compound	case	method	E_form per adsorbate (mean, 0.9 nm⁻², reference states CH4(g), H2(g)) [eV]	E_form per adsorbate (mean, 1.8 nm⁻², reference states CH4(g), H2(g)) [eV]	E_form per adsorbate (mean, 2.7 nm⁻², reference states CH4(g), H2(g)) [eV]	E_form per adsorbate (mean, 3.6 nm⁻², reference states CH4(g), H2(g)) [eV]	E_form per adsorbate (mean, 4.5 nm⁻², reference states CH4(g), H2(g)) [eV]	E_form per adsorbate (mean, 5.3 nm⁻², reference states CH4(g), H2(g)) [eV]
CH2CHCH2 adsorbed on Mo(110)	periodic surface cell of 1.12 square nanometres	rev-vdW-DF2	1.11	1.11	1.14	1.30	1.68	2.13